Within r2SCAN+rVV10, La substituting for Sc (site 3 of 4) in Y2Sc4O9 in Cm (1 in 8) is found to have a computed largest gap near E_F of 4.175 eV and a computed electronic gap between occupied and empty levels of 4.175 eV. A substitutional I impurity at the Se site (ISe) in NaYSSe in R3m, rhombohedral (1/7 substitution) was studied in SG4, where its computed largest gap near E_F equals 1.957 eV and its computed electronic gap between occupied and empty levels equals 0.000 eV. Within r2SCAN, a neutral native Sn interstitial (Sn_i) in Ag12InSn3 in P4/mmm, tetragonal (32-site supercell) is found to have a mean density of states in a window of roughly ±0.4 eV centred on E_F of 0.306 states/eV per atom. A substitutional Be impurity at the Si site (BeSi) in zinc silicate phase II (1/6 substitution) was studied in r2SCAN, where its total spin magnetic moment of the cell equals 2 Bohr magnetons and its maximum spin magnetic moment on a single atom equals 0.358 Bohr magnetons.